crystal, space group, system, functional, remark, calculated energy band gap [eV], measured
Mg6AgAl, "Fmmm, orthorhombic", -, HSE06 hybrid DFT, -, 0.00, -
ZrTiNb2Ni4Si8, "I4mm, tetragonal", -, PBEsol+DMFT, -, 0.00, -
Ta3W4Mo2, P-3m1, "(10-10) surface, 7.8 Å film", GGA-PBEsol, -, 0.00, -
InGaTe3, "Cc, monoclinic", "(010) surface, 6.4 Å thin film", HSE06 hybrid DFT, -, 1.42, -
Sc5Bi, "Cmmm, orthorhombic", "(100) surface, 8.9 Å thin film", r²SCAN+SOC, -, 0.00, -
Ti3Sn, I4/mmm, "(100) surface, 8.0 Å film", HSE06 hybrid DFT, -, 0.00, -
TiPdNiSn, F-43m, "(110) surface, 11.0 Å film", HSE06 hybrid DFT, -, 0.00, -
Rb3Tl3Cl2Br4, "Cm, monoclinic", -, DD-PBE0, -, 5.14, -
Ca2AlGaAs2O2, "Cm, monoclinic", -, HSE06 hybrid DFT, -, 2.38, -
Ti7Cr6, "R-3m, rhombohedral", "(10-11) surface, 8.2 Å thin film", r2SCAN meta-GGA, -, 0.00, -
VCrMnGe, F-43m, "(110) surface, 8.1 Å film", GGA-PBEsol, doubtful, 0.00, -
In2Al2PAs3, "P3m1, trigonal", "(11-20) surface, 10.3 Å thin film", HSE06 hybrid DFT, -, 1.93, -
Cr2NiB2, Immm, "(100) surface, 10.6 Å film", DFT-LDA, -, 0.00, -
Hf, "Im-3m, cubic", -, HISS, -, 0.00, "Hf (phase not stated): band gap 0 eV (a metal, no gap)"
Ta2Mo9, "P-1, triclinic", "(001) surface, 13.6 Å thin film", HSE06 hybrid DFT, -, 0.00, -
Zr5Zn, "P4/mmm, tetragonal", "(110) surface, 6.7 Å thin film", HSEsol, -, 0.00, -
MnNi5, -, "(10-10) film, about 7 Å thick ({11-20} on the underlying hexagonal axes), with Pd for the outermost Ni", HISS, -, 0.00, -
Sc6Al2O, "Fm-3m, cubic", "(111) surface, 15.2 Å thin film", HSE06 hybrid DFT, -, 0.00, -
SrCoSeO6, P312, -, r2SCAN meta-GGA, -, 0.00, -
tetragonal CsReO4, "I41/amd, tetragonal", "(001) surface, 11.0 Å thin film", HSE06@PBE, -, 5.88, -
B2NP, "P-4m2, tetragonal", -, HSE06 hybrid DFT, -, 2.10, -
PtPd2Ni4, R3m, -, GGA-PBEsol, -, 0.00, -
Mg2La3In4, C2/m, "(010) surface, 7.4 Å film", HSE06 hybrid DFT, -, 0.00, -
Ni5Ag3, "Cmmm, orthorhombic", -, DFT-LDA, -, 0.00, -
BaCoNiP2, -, "(100) film, about 8 Å thick, with Sr for the outermost Ba", HSE06 hybrid DFT, -, 0.00, -
BaCaCuO3, C2/m, "(100) surface, 12.4 Å film", r²SCAN+D3(BJ)-ATM, -, 0.00, -
BaW2O6, "P-31m, trigonal", -, vdW-DF-C09, -, 0.00, -
Si2GeSn, Fmm2, "(010) surface, 4.8 Å film, hydrogen-capped", HSE06 hybrid DFT, -, 1.65, -
Cs3Rb2I5, -, "slab cut parallel to the (100) plane, thickness ≈ 8 Å, indexed as {211} in the underlying cubic cell, K substituted for the outermost Cs", HSE06 hybrid DFT, -, 3.67, -
Li2NiO2, -, "(0001) film, about 10 Å thick", HSE12, -, 3.62, -
Pt2Pd2Sn, -, "slab cut parallel to the (100) plane, film thickness ca. 9 Å, Miller indices {100} in the underlying tetragonal lattice, Ni substitution at the outermost Pd positions", HSE06 hybrid DFT, -, 0.00, -
Au2AgInSb, P3m1, "(11-20) surface, 4.3 Å film", GGA-PBEsol, -, 0.00, -